Relaxed structures from a DFT study of (benzene)(1,3-cyclohexadiene)ruthenium adsorbed on bare β-Mo2N(001)

They can include metastable forms and reference structures, such as a clean host or a free molecule. Learned potentials proposed many of the starting structures, and made any amorphous part.

A slab (C12H14Mo64N32Ru), relaxed in r2SCAN+rVV10 with the first 48 atoms held:
123
Lattice="12.0144 0 0 0 12.0144 0 0 0 27" pbc="T T F"
Mo 3.004 0 5
Mo 9.011 0 5
Mo 0 3.004 5
Mo 6.007 3.004 5
Mo 3.004 6.007 5
Mo 9.011 6.007 5
Mo 0 9.011 5
Mo 6.007 9.011 5
N 4.505 1.502 5.111
N 10.513 1.502 5.111
N 1.502 4.505 5.111
N 7.509 4.505 5.111
N 4.505 7.509 5.111
N 10.513 7.509 5.111
N 1.502 10.513 5.111
N 7.509 10.513 5.111
Mo 0 0 5.221
Mo 6.007 0 5.221
Mo 3.004 3.004 5.221
Mo 9.011 3.004 5.221
Mo 0 6.007 5.221
Mo 6.007 6.007 5.221
Mo 3.004 9.011 5.221
Mo 9.011 9.011 5.221
Mo 1.502 1.502 6.975
Mo 7.509 1.502 6.975
Mo 4.505 4.505 6.975
Mo 10.513 4.505 6.975
Mo 1.502 7.509 6.975
Mo 7.509 7.509 6.975
Mo 4.505 10.513 6.975
Mo 10.513 10.513 6.975
N 3.004 0 7.085
N 9.011 0 7.085
N 0 3.004 7.085
N 6.007 3.004 7.085
N 3.004 6.007 7.085
N 9.011 6.007 7.085
N 0 9.011 7.085
N 6.007 9.011 7.085
Mo 4.505 1.502 7.196
Mo 10.513 1.502 7.196
Mo 1.502 4.505 7.196
Mo 7.509 4.505 7.196
Mo 4.505 7.509 7.196
Mo 10.513 7.509 7.196
Mo 1.502 10.513 7.196
Mo 7.509 10.513 7.196
N 1.51 1.484 9.049
Mo 9.002 9.028 9.037
N 10.518 10.531 9.025
N 7.514 1.51 9.082
N 4.505 4.512 9.085
N 10.504 4.51 9.057
Mo 12.007 6.001 9.125
N 1.495 7.502 9.063
N 7.51 7.528 9.104
N 4.491 10.515 9.069
Mo 0.003 12.003 9.147
Mo 6.011 0.009 9.186
Mo 0.03 3.012 9.246
Mo 2.991 2.981 9.189
Mo 9.041 3.021 9.203
Mo 6.028 6.036 9.21
Mo 3 8.99 9.182
Mo 3.011 0.005 9.297
Mo 5.977 2.986 9.297
Mo 3.021 6.028 9.289
Mo 9.005 5.997 9.31
Mo 5.989 9.045 9.299
Mo 0.055 9.063 9.252
Mo 8.975 11.979 9.285
Mo 7.511 10.483 10.945
Mo 4.502 1.503 10.984
Mo 7.485 4.446 11.046
Mo 1.417 4.475 11.006
Mo 4.466 7.501 10.961
Mo 10.502 7.547 11.005
Mo 1.521 10.489 10.962
Mo 10.544 10.48 11.014
Mo 4.494 10.55 11.047
Mo 7.453 1.479 11.066
Mo 10.586 1.507 11.088
Mo 1.431 1.605 11.079
Mo 4.473 4.49 11.067
Mo 1.528 7.599 11.053
N 8.978 9.04 11.095
Mo 10.549 4.402 11.167
N 0.055 6.088 11.195
Mo 7.375 7.388 11.182
N 8.953 2.925 11.301
N 0.058 11.91 11.259
N 3.016 2.986 11.352
N 5.882 5.946 11.369
N 3.057 9.036 11.397
N 5.982 12.009 11.385
Ru 9.133 6.131 12.503
C 12.001 2.255 12.811
C 11.931 3.724 12.847
H 0.895 4.258 13.041
H 0.991 1.795 13.094
H 7.606 10.316 13.114
C 10.885 1.494 13.349
C 6.941 8.208 13.278
H 9.837 9.735 13.26
H 5.865 8.373 13.36
C 10.804 4.364 13.527
H 11.08 0.457 13.602
C 7.367 6.934 13.821
C 7.734 9.412 13.763
H 11.016 5.348 13.941
H 6.613 6.175 14
C 9.238 9.183 14.003
C 9.877 2.174 14.112
C 9.653 7.73 14.077
C 9.851 3.528 14.218
C 8.655 6.771 14.428
H 10.643 7.583 14.502
H 9.132 1.574 14.624
H 7.276 9.756 14.699
H 9.088 4 14.823
H 9.508 9.64 14.963
H 8.823 5.988 15.16

A slab (C12H14Mo64N32Ru), relaxed in r2SCAN+rVV10 with the first 48 atoms held:
123
Lattice="12.0144 0 0 0 12.0144 0 0 0 27" pbc="T T F"
Mo 3.004 0 5
Mo 9.011 0 5
Mo 0 3.004 5
Mo 6.007 3.004 5
Mo 3.004 6.007 5
Mo 9.011 6.007 5
Mo 0 9.011 5
Mo 6.007 9.011 5
N 4.505 1.502 5.111
N 10.513 1.502 5.111
N 1.502 4.505 5.111
N 7.509 4.505 5.111
N 4.505 7.509 5.111
N 10.513 7.509 5.111
N 1.502 10.513 5.111
N 7.509 10.513 5.111
Mo 0 0 5.221
Mo 6.007 0 5.221
Mo 3.004 3.004 5.221
Mo 9.011 3.004 5.221
Mo 0 6.007 5.221
Mo 6.007 6.007 5.221
Mo 3.004 9.011 5.221
Mo 9.011 9.011 5.221
Mo 1.502 1.502 6.975
Mo 7.509 1.502 6.975
Mo 4.505 4.505 6.975
Mo 10.513 4.505 6.975
Mo 1.502 7.509 6.975
Mo 7.509 7.509 6.975
Mo 4.505 10.513 6.975
Mo 10.513 10.513 6.975
N 3.004 0 7.085
N 9.011 0 7.085
N 0 3.004 7.085
N 6.007 3.004 7.085
N 3.004 6.007 7.085
N 9.011 6.007 7.085
N 0 9.011 7.085
N 6.007 9.011 7.085
Mo 4.505 1.502 7.196
Mo 10.513 1.502 7.196
Mo 1.502 4.505 7.196
Mo 7.509 4.505 7.196
Mo 4.505 7.509 7.196
Mo 10.513 7.509 7.196
Mo 1.502 10.513 7.196
Mo 7.509 10.513 7.196
N 10.515 4.522 9.043
N 1.504 7.502 9.022
N 1.505 1.492 9.051
N 7.529 1.518 9.076
N 4.484 4.504 9.086
N 7.505 7.512 9.072
N 4.521 10.514 9.067
N 10.52 10.528 9.09
Mo 0.019 12.011 9.095
Mo 6.026 0.002 9.177
Mo 2.971 2.972 9.207
Mo 9.021 3.036 9.188
Mo 0.004 6.015 9.151
Mo 5.992 6.011 9.173
Mo 3.006 8.959 9.159
Mo 9.012 9.021 9.159
Mo 3.033 0.031 9.28
Mo 0.016 3.014 9.26
Mo 6.006 3.014 9.298
Mo 8.983 5.991 9.288
Mo 3.01 6.056 9.32
Mo 0.011 8.995 9.305
Mo 5.997 9.011 9.298
Mo 8.97 11.978 9.307
Mo 4.522 1.498 10.962
Mo 1.436 4.481 10.993
Mo 7.482 4.531 10.971
Mo 4.513 7.516 10.966
Mo 7.499 7.479 11.049
Mo 10.502 7.467 10.958
Mo 1.527 10.533 10.983
Mo 7.502 10.526 10.954
Mo 4.473 10.564 11.039
Mo 7.443 1.466 11.057
Mo 10.552 1.558 11.111
Mo 10.52 4.37 11.076
Mo 4.562 4.561 11.068
Mo 10.428 10.333 11.114
N 0.028 0.081 11.175
Mo 1.529 1.732 11.185
N 12.01 6.031 11.239
Mo 1.497 7.665 11.173
N 8.857 3.022 11.314
N 3.162 3.078 11.345
N 3.069 9.033 11.329
N 6.009 6.05 11.402
N 8.933 8.97 11.36
N 5.987 11.986 11.392
C 0.744 3.04 12.842
C 11.289 2.99 12.818
H 1.199 4.057 13.045
H 10.334 7.918 12.992
Ru 12.002 10.976 12.968
H 10.756 3.963 13.095
C 10.623 1.825 13.375
C 1.276 8.013 13.383
C 1.483 1.947 13.459
H 9.581 1.942 13.656
H 0.002 6.272 13.732
H 2.225 7.536 13.678
H 2.502 2.141 13.774
C 1.328 9.44 13.868
C 10.833 8.06 13.98
H 2.327 9.849 14.009
C 11.384 0.858 14.145
C 0.128 7.297 14.091
C 0.768 0.926 14.177
C 11.005 9.53 14.316
H 10.091 7.627 14.663
C 0.294 9.941 14.736
H 10.15 9.986 14.809
H 10.852 0.312 14.917
H 1.325 0.368 14.918
H 0.359 7.236 15.165
H 0.474 10.585 15.592

A slab (C12H14Mo64N32Ru), relaxed in rev-vdW-DF2 with the first 48 atoms held:
123
Lattice="12.0456 0 0 0 12.0456 0 0 0 27.0702" pbc="T T F"
Mo 3.012 0 5.013
Mo 9.034 0 5.013
Mo 0 3.012 5.013
Mo 6.023 3.012 5.013
Mo 3.012 6.023 5.013
Mo 9.034 6.023 5.013
Mo 0 9.034 5.013
Mo 6.023 9.034 5.013
N 4.517 1.506 5.124
N 10.54 1.506 5.124
N 1.506 4.517 5.124
N 7.529 4.517 5.124
N 4.517 7.529 5.124
N 10.54 7.529 5.124
N 1.506 10.54 5.124
N 7.529 10.54 5.124
Mo 0 0 5.235
Mo 6.023 0 5.235
Mo 3.012 3.012 5.235
Mo 9.034 3.012 5.235
Mo 0 6.023 5.235
Mo 6.023 6.023 5.235
Mo 3.012 9.034 5.235
Mo 9.034 9.034 5.235
Mo 1.506 1.506 6.993
Mo 7.529 1.506 6.993
Mo 4.517 4.517 6.993
Mo 10.54 4.517 6.993
Mo 1.506 7.529 6.993
Mo 7.529 7.529 6.993
Mo 4.517 10.54 6.993
Mo 10.54 10.54 6.993
N 3.012 0 7.103
N 9.034 0 7.103
N 0 3.012 7.103
N 6.023 3.012 7.103
N 3.012 6.023 7.103
N 9.034 6.023 7.103
N 0 9.034 7.103
N 6.023 9.034 7.103
Mo 4.517 1.506 7.215
Mo 10.54 1.506 7.215
Mo 1.506 4.517 7.215
Mo 7.529 4.517 7.215
Mo 4.517 7.529 7.215
Mo 10.54 7.529 7.215
Mo 1.506 10.54 7.215
Mo 7.529 10.54 7.215
N 1.506 7.523 9.046
N 1.51 1.496 9.067
N 7.542 1.517 9.099
N 4.499 4.518 9.109
N 10.542 4.529 9.072
N 7.525 7.529 9.099
N 4.53 10.54 9.091
N 10.547 10.552 9.112
Mo 0.021 0 9.157
Mo 6.038 -0.001 9.199
Mo 2.983 2.986 9.218
Mo 9.04 3.036 9.205
Mo 0.006 6.029 9.197
Mo 6.009 6.024 9.197
Mo 3.015 8.987 9.177
Mo 9.037 9.04 9.188
Mo 3.035 0.028 9.299
Mo 0.016 3.018 9.28
Mo 6.021 3.021 9.318
Mo 9.013 6.011 9.31
Mo 3.011 6.062 9.338
Mo 0.006 9.017 9.324
Mo 6.015 9.034 9.317
Mo 9.001 12.015 9.318
Mo 4.538 1.501 11
Mo 1.45 4.484 11.037
Mo 7.503 4.542 11.011
Mo 4.525 7.537 11.004
Mo 10.526 7.498 11.002
Mo 1.535 10.55 11.02
Mo 7.525 10.55 10.996
Mo 7.469 1.471 11.088
Mo 10.568 1.567 11.141
Mo 10.56 4.4 11.109
Mo 4.567 4.57 11.1
Mo 7.514 7.505 11.085
Mo 10.463 10.387 11.143
Mo 4.497 10.584 11.074
N 0.008 0.062 11.242
Mo 1.515 1.698 11.204
Mo 1.49 7.657 11.203
N 8.894 3.034 11.33
N 3.15 3.064 11.348
N 12.04 6.044 11.291
N 3.068 9.049 11.338
N 6.021 6.061 11.418
N 8.967 8.999 11.384
N 6.01 12.019 11.408
C 11.316 2.99 12.85
C 0.745 3.031 12.868
H 10.401 7.947 13.043
Ru 0.021 10.992 13.032
H 10.787 3.969 13.137
H 1.212 4.053 13.077
C 10.644 1.823 13.411
C 1.304 8.012 13.432
C 1.481 1.935 13.49
H 9.595 1.942 13.696
H 2.263 7.521 13.702
H 2.513 2.122 13.795
H 0.022 6.267 13.787
C 1.374 9.437 13.919
C 10.896 8.074 14.047
H 2.384 9.845 14.039
C 0.158 7.298 14.15
C 11.403 0.85 14.186
C 0.765 0.914 14.217
C 11.082 9.543 14.394
H 10.141 7.637 14.726
C 0.351 9.948 14.802
H 10.226 10.007 14.896
H 10.866 0.319 14.975
H 1.323 0.377 14.984
H 0.4 7.232 15.23
H 0.551 10.58 15.673

A slab (C12H14Mo64N32Ru), relaxed in vdW-DF2 with the first 48 atoms held:
123
Lattice="12.3616 0 0 0 12.3616 0 0 0 27.7803" pbc="T T F"
Mo 3.091 0 5.144
Mo 9.271 0 5.144
Mo 0 3.091 5.144
Mo 6.181 3.091 5.144
Mo 3.091 6.181 5.144
Mo 9.271 6.181 5.144
Mo 0 9.271 5.144
Mo 6.181 9.271 5.144
N 4.635 1.545 5.259
N 10.817 1.545 5.259
N 1.545 4.635 5.259
N 7.726 4.635 5.259
N 4.635 7.726 5.259
N 10.817 7.726 5.259
N 1.545 10.817 5.259
N 7.726 10.817 5.259
Mo 0 0 5.372
Mo 6.181 0 5.372
Mo 3.091 3.091 5.372
Mo 9.271 3.091 5.372
Mo 0 6.181 5.372
Mo 6.181 6.181 5.372
Mo 3.091 9.271 5.372
Mo 9.271 9.271 5.372
Mo 1.545 1.545 7.177
Mo 7.726 1.545 7.177
Mo 4.635 4.635 7.177
Mo 10.817 4.635 7.177
Mo 1.545 7.726 7.177
Mo 7.726 7.726 7.177
Mo 4.635 10.817 7.177
Mo 10.817 10.817 7.177
N 3.091 0 7.29
N 9.271 0 7.29
N 0 3.091 7.29
N 6.181 3.091 7.29
N 3.091 6.181 7.29
N 9.271 6.181 7.29
N 0 9.271 7.29
N 6.181 9.271 7.29
Mo 4.635 1.545 7.404
Mo 10.817 1.545 7.404
Mo 1.545 4.635 7.404
Mo 7.726 4.635 7.404
Mo 4.635 7.726 7.404
Mo 10.817 7.726 7.404
Mo 1.545 10.817 7.404
Mo 7.726 10.817 7.404
N 1.553 1.542 9.347
N 10.824 4.658 9.318
N 1.552 7.727 9.284
N 7.721 7.731 9.346
N 4.651 10.821 9.341
Mo 0.016 12.36 9.348
Mo 6.2 0.002 9.445
N 7.755 1.56 9.359
N 4.615 4.641 9.365
Mo 0.021 6.196 9.385
Mo 6.166 6.183 9.43
Mo 3.093 9.215 9.429
Mo 9.258 9.268 9.414
N 10.827 10.838 9.393
Mo 0.016 3.099 9.545
Mo 3.064 3.071 9.492
Mo 9.284 3.11 9.47
Mo 3.132 0.061 9.57
Mo 6.187 3.105 9.601
Mo 9.222 6.137 9.583
Mo 3.099 6.244 9.632
Mo 0.007 9.256 9.608
Mo 6.156 9.263 9.599
Mo 9.237 12.306 9.632
Mo 4.66 1.54 11.303
Mo 1.472 4.653 11.3
Mo 7.7 4.659 11.313
Mo 10.805 7.634 11.264
Mo 4.648 7.741 11.309
Mo 7.703 10.833 11.295
Mo 1.586 10.883 11.298
Mo 7.658 1.5 11.399
Mo 10.776 4.448 11.397
Mo 4.693 4.699 11.406
Mo 7.697 7.675 11.383
Mo 4.583 10.882 11.372
N 0.14 0.146 11.518
Mo 10.904 1.579 11.456
Mo 1.614 1.849 11.534
N 12.342 6.194 11.522
Mo 1.533 7.906 11.511
Mo 10.672 10.526 11.477
N 9.093 3.078 11.657
N 3.282 3.207 11.701
N 6.177 6.216 11.728
N 9.151 9.178 11.701
N 3.159 9.294 11.656
N 6.152 12.327 11.72
C 11.627 3.068 13.273
C 0.741 3.153 13.295
Ru 12.258 11.207 13.276
H 11.077 4.028 13.486
H 1.162 4.173 13.46
H 10.742 8.115 13.474
C 10.982 1.894 13.828
C 1.334 8.14 13.812
C 1.5 2.084 13.934
H 9.932 1.971 14.087
H 0.021 6.403 14.128
H 2.285 7.648 14.063
H 2.522 2.287 14.227
C 1.407 9.553 14.295
H 2.395 9.995 14.369
C 0.173 7.407 14.529
C 11.21 8.2 14.476
C 11.771 0.926 14.578
C 0.803 1.051 14.643
C 11.407 9.661 14.885
H 10.471 7.74 15.143
C 0.373 10.113 15.109
H 11.245 0.316 15.302
H 1.378 0.432 15.319
H 10.603 10.111 15.457
H 0.435 7.29 15.591
H 0.594 10.865 15.859
